DFT results

[DFT-LDA] N-doped m-HfO2 (P21/c), 3.12% of anion sites substituted, with 1.56% compensating O vacancies, epitaxially matched to polar-phase (111) at -2% in-plane biaxial strain, oriented to minimize its own energy, Hf32O61N2 cell (remark: not checked against measurements; the monoclinic phase is strongly distorted): shortest pseudocubic lattice parameter = 4.987 Å, intermediate edge length of the pseudocubic cell = 5.095 Å, largest pseudocubic lattice parameter = 5.278 Å
[PBE0-D3(BJ)//ωB97X-D3(BJ)] gas-phase dissociative electron attachment e⁻ + BMe2(SMe) → BMe2⁻ + SMe (remark: not checked against measurements): thermochemical onset at 0 K = 4.57 eV
[DFT-LDA] Hf0.5Zr0.5O2:Gd (Pca2₁, 6.25% cation-site substitution, 1.56% of O sites vacant for charge balance), (111) film with εxx = εyy = 0% in the film plane, one Hf15Zr15Gd2O63 SQS supercell, all polar units switched together via the tetragonal phase (remark: not checked against measurements): ferroelectric switching barrier = 44.7 meV per formula unit, reaction energy of polarization switching, E_final − E_initial, without dopant rearrangement = 19.6 meV per formula unit, switched charge density along c divided by two (Ps) = 51.1 μC/cm²
[ωB97M-V//ωB97X-D3(BJ)] gaseous As(OEt)⁺, cation of: ethoxoarsenic: GS spin multiplicity = 2
[RPBE//rev-vdW-DF2] Mo(C6H6)2(NH3) adsorbed on Mo/N-terminated β-Mo2N(001) (remark: the same calculation in rev-vdW-DF2 missed its lab check): ΔE_form (ref. Mo(s), CH4(g), NH3(g), H2(g)) = 14.44 eV
[r2SCAN with semicore states] amorphous In-Ga-Zn oxide (In:Ga:Zn = 5:1:6), O atom (bonded to 1 Ga and 3 Zn at 1.86 to 2.09 Å), defect-free, quenched sample 1 (remark: such values missed their lab check; a learned potential made the glass): ¹⁷O quadrupole coupling constant (C_Q) = -2.44 MHz
[RPA@PBEsol//r2SCAN+rVV10] Si(100)-(2×1):Cl (one Cl on each dimer atom) with 5.1 Cl per nm² replaced by F, reaction Cl(surface) + HF(g) → F(surface) + HCl(g), 1.18 nm² slab cell (remark: r2SCAN+rVV10 missed its lab check on metals): mean energy change of the reaction on going from zero to this coverage = -0.15 eV
[RPBE//rev-vdW-DF2] reaction CHCCHCHC* → CCHCHC* + CH* on Mo/Si-terminated tetragonal MoSi2(110): activation energy from the adsorbed reactant = 1.39 eV
[r2SCAN-D4//PBE0-D3(BJ)] the gas-phase reaction Fe(CO)4(CNMe) → Fe(CO)3(CNMe) + CO, CNMe: methyl isocyanide (remark: this method missed its lab check; a ground state's spin is unsure): bond-breaking enthalpy at 298 K = 184.8 kJ mol⁻¹
[HSE06 hybrid DFT] B-Ta2O5 (C2/c), Zr on Ta's site: r_min(Zr–O), charge state q = +1 = 1.94 Å, off-center displacement of Zr (charge state +1) = 0.27 Å, r_min(Zr–O), charge state q = -1 = 1.94 Å, off-center displacement of Zr (charge state -1) = 0.04 Å
[rev-vdW-DF2] NbBr5* → NbBr4* + Br* on the Si-terminated NbSi2(10-12) surface (remark: this method puts whole depositions too far uphill): energy change of the surface reaction, each species adsorbed on its own = -0.97 eV
[rev-vdW-DF2] AbA-BcB-CbC-BaB-stacked 4-layer MoSe2, bottom-up stacking notation, uppercase anions (remark: not checked against measurements): site-averaged electrostatic potential difference φ_2 − φ_1 (layers indexed bottom to top) = -42.8 mV, site-averaged electrostatic potential difference φ_3 − φ_2 (layers indexed bottom to top) = -2.4 mV, site-averaged electrostatic potential difference φ_4 − φ_3 (layers indexed bottom to top) = -61.9 mV
[r2SCAN meta-GGA] 3C-SiC (F-43m) with Sb on 0.926% of the C sites (4.5×10²⁰ cm⁻³), periodic array of neutral dopants, at the undoped r2SCAN lattice (remark: not checked against measurements): average linear lattice expansion if the cell were free to relax = 0.327 %, linear lattice dilation per unit dopant density = 7.31 Å3, calculated band gap change due to dopant-induced lattice strain alone = 0.006 eV
[RPBE ΔSCF on r2SCAN+rVV10 geometries] adsorbate-free Ir (111) facet, C atom (bonded to 2 H and 2 C; C-C 1.52 Å) of intact adsorbed BuSH, coverage = 0.98/nm2 (remark: its lab check passed, but had no case like this): C 1s core-level binding energy relative to EF (calibrated against one experimental peak) = 284.44 eV
[rev-vdW-DF2//r2SCAN+rVV10] MeOH adsorbate on a clean GaN(10-10) surface, not dissociated, surface concentration 1.01E14 cm-2 (remark: not checked against measurements; at best metastable, as a reacted form is lower in r2SCAN+rVV10): adsorption energy (negative if bound) = -1.06 eV
[HSE06 hybrid DFT] single N-for-O substitution in an amorphous oxide with cation composition In:Ga:Zn = 1:2:1, Ga–O bond distances of 1.88, 1.93 and 1.98 Å at this oxygen site before the defect is introduced (remark: a learned potential made the glass; not checked against measurements, and a related check on crystals missed; the RPA puts such levels lower in energy; one site in one model; includes a lasting rearrangement of the glass): charge-state transition level (+/-) under the CBM = 0.94 eV